Simulation summary

With DFT (PBEsol), we obtain for Cs₂KOI in P4/mmm a bulk modulus of 18 GPa.

Calculations on SiO₂ in I4̄2d (under uniaxial strain of +3% in the [110] direction) with DFT (r2SCAN) yield a strain energy of 2.112 meV/atom and a uniaxial stress σ (positive in tension) of 1.531 GPa.

With HSE06+D3(BJ), we obtain for HfSe2Br2 in C2/m an average volume per atom of 25.8 A^3/atom.

With MACE-MPA-0 (machine-learned potential), we obtain for Zr₂NbAuN in P4/mmm an average volume per atom of 16.7 A^3/atom.

Calculations on KGaGeSe3S in P1 with HISS (remark: doubtful) yield a harmonic mean of the directional hole effective masses of 1.055 m_e.

With revTPSS, we obtain for CsPbBr3 in I4/mcm (+1.6% biaxial strain in the (110) plane, other dimensions held) a calculated energy band gap of 2.03 eV.

Calculations on NiAs-type TiAs in P63/mmc (at 6 GPa) with DFT (PBEsol) yield an electron-phonon resistivity at 300 K of 35.9 μΩ cm.

With LAK, we obtain for ordered Ge₀.₅Si₀.₅O₂ in I4₁md (+2% uniaxial deformation along [110], cell otherwise fixed) a calculated energy band gap of 4.17 eV.

With PET-MAD-S 1.6 (machine-learned potential), we obtain for V₄PdSi₅ in P4/mmm an average volume per atom of 13.0 A^3/atom.

With MACE-MPA-0 (machine-learned potential), we obtain for Ca₂HgZn₃O₆ in P3m1 a stiffness matrix element C44 of 10.88 GPa, an isotropic Poisson ratio (VRH) of 0.398, a polycrystalline longitudinal sound velocity of 4.723 km/s, an aggregate shear-wave velocity VS of 1.946 km/s and a Debye temperature from elastic constants of 264.4 K.

Calculations on GaAl3 in Cmmm with DFT (r2SCAN) yield an electron-phonon coupling constant λ of 0.527 and a mean free path of electrons at 300 K of 15.90 nm.

Calculations on LaCaAuAg in F4̄3m with DFT (r2SCAN) yield an E_f of -0.59 eV per atom.

Calculations on BaMgTe₂ in Cmcm with SOGGA yield an E_f of -1.21 eV per atom.

Calculations on Ga₇NSb₆ in R3m with r2SCAN+SOC yield a density of states within about 0.4 eV of the Fermi energy of 0.110 states/eV per atom.

Calculations on ZnSnF₆ in R3̄ ((0001) plane strained biaxially by -1.5%) with DFT (PBEsol) yield a calculated direct gap Eg,dir of 3.764 eV.

With DFT-LDA, we obtain for Ti₂VSn in P4/mmm a calculated energy band gap of 0.00 eV.

With DFT (PBEsol), we obtain for Bi₂GeO₅ in Cmc2₁ a total (electronic + ionic) dielectric constant of 31.5.

With MS1, we obtain for ZrTiPt₂Si₂ in P4̄m2 ((100) plane strained biaxially by -2.4%) an average volume per atom of 17.3 A^3/atom.

Calculations on PbSn₄SeTe₄ in I4mm ((100) plane strained biaxially by +2%) with hybrid DFT (HSE06) yield a calculated energy band gap of 0.30 eV.

Calculations on LuNi4In in F-43m with LAK yield a density of states within about 0.2 eV of the Fermi energy of 0.735 states/eV per atom.

Calculations on 1T-VTe₂ in P3̄m1 (sheared by +4.5% between the [11̄00] and [112̄0] axes) with r2SCAN+D3(BJ) yield a mean nearest-neighbour distance of 2.684 Å, a shortest V–neighbor distance in the first coordination shell of 2.684 Å and a longest V bond length in the first coordination shell of 2.730 Å.

Calculations on Cd₃Mg₃Se₅Te in P3m1 with PET-MAD-S 1.6 (machine-learned potential) (remark: without LO-TO splitting) yield an ω_max(Γ) of 323 cm^-1.

Calculations on Ca3Se2Te in P-3m1 with SCAN yield an E_f of -2.13 eV per atom.

With DFT (r2SCAN), we obtain for AgCuAl in P3̄m1 an average volume per atom of 14.4 A^3/atom.